Calculated properties

formula, symmetry, system, theory, result
La3NiSb6, C2/m, -, r2SCAN, formation energy -0.94 eV per atom
K2YCuSb2, P-4m2, -, r2SCAN, density 4.11 g/cm³; energy above competing phases 64 meV/atom; cohesive energy 3.16 eV/atom
Mn2NiBe, Pmma, nonmagnetic calculation, r2SCAN+rVV10, formation energy 0.10 eV per atom
Sr2CaF6, I4/mmm, -, r2SCAN, formation energy -4.23 eV per atom
cubic ZnIn2S4, Fd-3m, -, r2SCAN, formation energy -0.83 eV per atom
ordered BaTe0.8Se0.2, I4/m, -, r2SCAN+rVV10, net magnetic moment 0.00 μB per atom
alpha-molybdenum trichloride, -, -, r2SCAN+U+rVV10, calculated least direct gap 3.74 eV
CdMn2O4 (cadmium manganite), I41/amd, "double counting: following, kelvin: 600", PBEsol+DMFT at 600 K, "magnetic ions' share of the states at the poorer edge of the gap by DMFT, taken as 0 if there is no gap or a wide band sets it 65 %; mean lasting moment of the Mn atoms by DMFT 3.9 μB"